Calculated properties

(101) HfNiY surface [P4/nmm, #129], film thickness 14.6 Å by PBEsol -> N(E) within ~0.2 eV of E_F 0.962 states/eV per atom
InGa2AlO6 [C2/c], (001) surface, 10.4 Å film by vdW-DF2 (remark: doubtful: it includes the strain energy of another functional's geometry) -> surface energy γ 1.25 J/m^2
Hf₃N₈TaZr₄ [R3̄m, #166], Ti on the Zr site (site 1 of 2), on 1 of 8 sublattice sites by PET-OMAD-S (machine-learned potential) -> substitution energy 0.38 eV
SrHN [Cmcm], (001) surface, 13.6 Å film by PBEsol -> surface energy γ 0.34 J/m^2
cobalt chromate (CoCrO₄) [Cmcm, #63], (110) slab, film thickness 4.5 Å by HSE06 -> mean nearest-neighbour (NN) spacing 1.703 Å, height difference between the highest and lowest nuclei in the film 3.211 Å, smallest interatomic separation 1.587 Å
La5Pb3Se [P63/mcm] by r²SCAN+SOC -> N(E) within ~0.4 eV of E_F 0.682 states/eV per atom
ordered Ta₀.₇₅Nb₀.₂₅B [Pm3̄m, #221] by PBEsol+DMFT -> largest long-lived d-shell local moment in the paramagnetic state 0.065 Bohr magnetons, maximum short-time (τ = 0) d-shell moment 1.636 Bohr magnetons, quasiparticle mass enhancement 1.012
Pt4Cu5 [I4/mmm], (100) surface, 3.9 Å film by PBEsol -> surface energy γ 2.19 J/m^2
AgLa₂Si, film with its surfaces parallel to the (010) planes, ~9 Å thick, indexed on the ordered crystal's axes, outermost Ag replaced by Au by PBEsol -> mean nearest-neighbour (NN) spacing 2.876 Å, vertical distance between the top and bottom atoms 6.614 Å, distance from a substituted site to the nearest host atom in the film 2.853 Å
rock-salt tin(II) telluride, Cr on the Sn site, on 1 of 16 sublattice sites by LDA -> net spin magnetisation per cell 4 Bohr magnetons, maximum spin magnetic moment on a single atom 4.099 Bohr magnetons
(110) MoRh₄ surface [I4/m, #87], film thickness 12.8 Å by r²SCAN -> workfunction 4.51 eV
AlNTi₂ [R3m, #160], neutral interstitial Al, 28 atoms per supercell by r²SCAN -> displacement d_max of the most displaced host atom 1.441 Å
AgHfZn [P6̄m2, #187] by vdW-DF3-opt2 (remark: doubtful: it includes the strain energy of another functional's geometry) -> E_f -0.13 eV per atom
Y4SbBi3 [P2/c], Se substituting for Bi (site 3 of 3), 1 in 12 by LDA (remark: doubtful: it includes the strain energy of another functional's geometry) -> substitution energy -1.85 eV
ScTi2Co3 [P4/mmm] by PBEsol -> N(E) within ~0.4 eV of E_F 0.981 states/eV per atom, spin polarisation near the Fermi level 0.08 %, maximum spin magnetic moment on a single atom 0.255 Bohr magnetons
O₆Sc₂TiV [R3, #146] by LDA (remark: not the ground state) -> calculated maximum bandgap in the neighbourhood of the Fermi energy 0.211 eV, calculated HOMO-LUMO energy gap ΔE_HL 0.211 eV